mBEEF run on Fe5 In1 (Cmmm) (remark: doubtful: the average over energy may be far from the value at the Fermi level itself, and can even change the other way) finished: electronic density of states near the Fermi level (within about 0.2 eV) = 0.528 states/eV per atom
WC run on Fe1 Ge2 (I4/mcm), -1.5% uniaxial strain along [001] finished: electronic density of states near the Fermi level (within about 0.2 eV) = 0.465 states/eV per atom, spin polarization near the Fermi level = -14.50 %, highest spin moment of any atom = 1.280 μB [observed: unstrained Fe1 Ge2 (I4/mcm): ordered moment 1 μB (for Fe, 4.2 K, approximate)]
AM05 run on Fe1 Mn1 Pt1 Ti1 (Pmmm), -2.4% uniaxial strain along [001] finished: electronic density of states near the Fermi level (within about 0.2 eV) = 0.945 states/eV per atom, mean Fermi velocity ⟨v_F⟩ = 2.540 10⁵ m/s, spin polarization near the Fermi level = -28.58 %, highest spin moment of any atom = 2.784 μB
r2SCAN run on AlNb2Mo (P4/mmm) finished: electronic density of states near the Fermi level (within about 0.2 eV) = 0.690 states/eV per atom, mean Fermi velocity ⟨v_F⟩ = 3.496 10⁵ m/s, polycrystalline shear modulus in the Voigt-Reuss-Hill approximation = 72.81 GPa, Young's modulus (Voigt–Reuss–Hill average) = 192.8 GPa, E − E(Immm) = -27.20 meV per atom, ν_VRH = 0.324
r2SCAN run on Nb2CoCu (I4/mmm), +1.5% uniaxial strain along [110] finished: electronic density of states near the Fermi level (within about 0.2 eV) = 0.885 states/eV per atom, strain energy per atom = 2.529 meV per atom, σ_uniaxial (tensile > 0) = 3.549 GPa
r2SCAN run on Ni5CuGa4 (P4/mmm), -1.6% biaxial strain in the (001) plane finished: electronic density of states near the Fermi level (within about 0.2 eV) = 0.453 states/eV per atom, avg. in-plane stress (+ = tension) = -1.422 GPa
BEEF-vdW run on Fe3Co (Immm) finished: electronic density of states near the Fermi level (within about 0.2 eV) = 0.468 states/eV per atom, mean Fermi velocity ⟨v_F⟩ = 4.709 10⁵ m/s, spin polarization near the Fermi level = -30.51 %, highest spin moment of any atom = 2.646 μB
LDA run on Ag3 In1 Sn2 (P6/mmm) finished: electronic density of states near the Fermi level (within about 0.2 eV) = 0.350 states/eV per atom
PBEsol+SOC run on Ag3 Rh1 Sr4 (R3̄m) finished: electronic density of states near the Fermi level (within about 0.2 eV) = 0.539 states/eV per atom
PBEsol run on C1 N1 Ti1 Zr1 (R3m), -2.4% uniaxial strain along [1-100] finished: electronic density of states near the Fermi level (within about 0.2 eV) = 0.299 states/eV per atom, mean Fermi velocity ⟨v_F⟩ = 6.671 10⁵ m/s, strain energy per atom = 8.644 meV per atom, σ_uniaxial (tensile > 0) = -10.64 GPa
LDA+U run on Ag1 Cu4 Dy1 (F4̄3m), on the lattice of UAgCu4 (remark: doubtful: the run may have ended in a false, metastable or unconverged electronic or spin state) finished: electronic density of states near the Fermi level (within about 0.2 eV) = 1.151 states/eV per atom, spin polarization near the Fermi level = -47.13 %, highest spin moment of any atom = 4.420 μB
LDA run on Ge2 Pb3 Sn1 (I4̄m2), -2.25% biaxial strain in the (001) plane finished: electronic density of states near the Fermi level (within about 0.2 eV) = 0.264 states/eV per atom
SCAN run on Ag1 Co4 Cu1 (P4/mmm) finished: electronic density of states near the Fermi level (within about 0.2 eV) = 0.710 states/eV per atom, spin polarization near the Fermi level = -64.17 %, highest spin moment of any atom = 1.882 μB
r2SCAN run on Al3 Co1 Cu2 Li1 Sc1 Ti1 (Pm) finished: electronic density of states near the Fermi level (within about 0.2 eV) = 0.608 states/eV per atom, polycrystalline shear modulus in the Voigt-Reuss-Hill approximation = 51.89 GPa, Young's modulus (Voigt–Reuss–Hill average) = 133.6 GPa, ν_VRH = 0.288, polycrystalline longitudinal sound velocity = 6.105 km/s, transverse wave speed c_T in a polycrystalline solid = 3.333 km/s
MVS run on Cr1 Cu3 Ti4 (P4/mmm) finished: electronic density of states near the Fermi level (within about 0.2 eV) = 0.909 states/eV per atom, spin polarization near the Fermi level = -11.10 %, highest spin moment of any atom = 1.562 μB
optPBE-vdW run on ordered Cs₀.₅Li₀.₅Ag₂Bi (P3m1) finished: electronic density of states near the Fermi level (within about 0.2 eV) = 0.294 states/eV per atom
TASK run on monoclinic NbTe2 (C2/m), +1.5% uniaxial strain along [010] finished: electronic density of states near the Fermi level (within about 0.2 eV) = 0.386 states/eV per atom
HSE06 run on MoN (P63/mmc), +4.5% shear strain between [0001] and [11-20] finished: electronic density of states near the Fermi level (within about 0.2 eV) = 0.280 states/eV per atom, strain energy per atom = 16.75 meV per atom, shear stress τ = 11.97 GPa
mBEEF run on Pd5Sn2 (P4/mmm) finished: electronic density of states near the Fermi level (within about 0.2 eV) = 0.170 states/eV per atom
HSE06 run on Al5 Cu1 Fe1 La1 (Imm2), +6.75% shear strain between [001] and [010] finished: electronic density of states near the Fermi level (within about 0.2 eV) = 0.345 states/eV per atom, strain energy per atom = 13.79 meV per atom, shear stress τ = 3.707 GPa
PBEsol run on Hg7 Pt1 (Fm3̄m) finished: electronic density of states near the Fermi level (within about 0.2 eV) = 0.469 states/eV per atom
LDA run on Al3 Mo2 (I4/mmm) finished: electronic density of states near the Fermi level (within about 0.2 eV) = 0.526 states/eV per atom
r2SCAN run on Ge1 Mn1 Pt1 (P6₃/mmc) finished: electronic density of states near the Fermi level (within about 0.2 eV) = 0.389 states/eV per atom, spin polarization near the Fermi level = -3.11 %, polycrystalline shear modulus in the Voigt-Reuss-Hill approximation = 32.85 GPa, Young's modulus (Voigt–Reuss–Hill average) = 90.77 GPa, C11 = 222.4 GPa, C12 = 154.9 GPa
BLYP run on CdMoN2 (P63mc) finished: electronic density of states near the Fermi level (within about 0.2 eV) = 0.180 states/eV per atom